- reaction GeH2(GeH3)-GeH3 + HF2⁻ (Ge-Ge cleavage, aqueous, Ge cluster model), with 1 more explicit water and 1 M etchant, direct path bypassing any adduct: LC-ωPBE-D3(BJ)/SMD//B3LYP-D4 (remark: this method missed its lab check; a lower path may exist; with so few waters the barrier may be far off; ωB97M-V's barriers for Ge and SiGe are far above those from measured etch rates) activation free energy at 25 °C (largest rise from the reactants or any earlier minimum) 160.3 kJ mol⁻¹, log10(k_Eyring/s⁻¹) per bond at 25 °C with 1 mol/L etchant -15.3
- aqueous-phase scission of the silicon–oxygen bond in Si(OH)2F-OSi(OH)3 (a molecular model for SiO2) by the F⁻ ion, 1 explicit waters beyond the reactants, c(etchant) = 1 mol/L, associative: ωB97M-V/C-PCM//B3LYP-D4 (remark: this method missed its lab check; with so few waters the barrier may be far off) activation free energy at 25 °C (largest rise from the reactants or any earlier minimum) 66.5 kJ mol⁻¹, log10(k_Eyring/s⁻¹) per bond at 25 °C with 1 mol/L etchant 1.1
- Si–O bond cleavage by H2O in the tin silicate cluster SiF3-OSn(OH)3 in aqueous solution, neat H₂O, associative path, 3 added explicit H₂O: ωB97M-V/C-PCM//B3LYP-D4 (remark: this method missed its lab check; the metal has fewer neighbors than in many solids, so may react far more easily than its film; the metal may hold too few waters; forms with a further bridge, which can be much lower, were left out) activation free energy at 25 °C (largest rise from the reactants or any earlier minimum) 47.5 kJ mol⁻¹, per-bond log10 TST rate (rate in s⁻¹) in water alone at T = 25 °C 4.5
- aqueous cleavage of the B-O bond of BF2-OSi(OH)3 (a cluster model of borosilicate glass) by OH⁻ with N(CH3)4⁺, 1 M pre-complexed etchant, +3 explicit H2O, associative route, alternative to the lowest route found: ωB97M-V/C-PCM//B3LYP-D4 (remark: this method missed its lab check; rough, as a constrained structure stands in for a saddle) activation free energy at 25 °C (largest rise from the reactants or any earlier minimum) 103.0 kJ mol⁻¹
- aqueous cleavage of the Si-O bond of Si(C(CH3)3)(CH3)2-OSiH3 (a cluster model of a silylated oxide or low-k film) by HF, 3 extra explicit H2O, [etchant] = 1 M, direct route, no adduct: PBE0-D3(BJ)/SMD//B3LYP-D4 (remark: this method missed its lab check) activation free energy at 25 °C (largest rise from the reactants or any earlier minimum) 123.9 kJ mol⁻¹, log10(k_Eyring/s⁻¹) per bond at 25 °C with 1 mol/L etchant -8.9
- HF attack on an Al(OH)F(H2O)-OAl(OH)2(H2O) cluster representing Al2O3 with Al–O bond rupture in aqueous medium, 3 additional explicit H₂O, etchant at 1 mol L⁻¹, path starting with binding of the new group at the metal center: ωB97M-V/C-PCM//B3LYP-D4 (remark: this method missed its lab check; the metal has fewer neighbors than in many solids, so may react far more easily than its film; the metal may hold too few waters; ωB97M-V's barriers on metals are below measured ones; forms with a further bridge, which can be much lower, were left out) activation free energy at 25 °C (largest rise from the reactants or any earlier minimum) 55.0 kJ mol⁻¹, log10(k_Eyring/s⁻¹) per bond at 25 °C with 1 mol/L etchant 3.2
- aqueous Si–N bond cleavage in Si(NHSiH3)(NH2)2-NH2 (Si3N4 cluster model) by H2O with the assistance of NH3, 3 added explicit waters, c(etchant) = 1 mol/L, associative path instead of the lowest path located: ωB97M-V/SMD//B3LYP-D4 (remark: this method missed its lab check; ωB97M-V's Si-N barriers are far below those from measured etch rates) activation free energy at 25 °C (largest rise from the reactants or any earlier minimum) 69.3 kJ mol⁻¹
- oxidative attack of aqueous H2O2, together with NH3, on the Ge–Si bond of the SiGe model cluster Ge(SiH3)3-SiH3, multi-step oxidation pathway, 3 extra explicit waters, 1 mol L⁻¹ pre-associated etchant: r2SCAN-D4/SMD//B3LYP-D4 (remark: this method missed its lab check; ωB97M-V's barriers for Ge and SiGe are far above those from measured etch rates) activation free energy at 25 °C (largest rise from the reactants or any earlier minimum) 57.4 kJ mol⁻¹, log10 of the per-bond transition state theory rate in s⁻¹ at 25 °C with 1 M preformed etchant complex 2.7